r²SCAN gives an undercoordinated C site (three Si neighbors, one dangling bond) to which O has been added near the boundary between SiO2 and the polar planes of 4H-SiC (1.0 Å into the 4H-SiC from interface 2, the C face, (000-1), of 4H-SiC against SiO2) (remark: one site in one model; shallow levels aren't counted; a lower structure may be missing; the passivant also bonds to other atoms) a stable charge with the Fermi level at the VBM of 4H-SiC of 1 e and a stable charge with the Fermi level at the CBM of 4H-SiC of -1 e.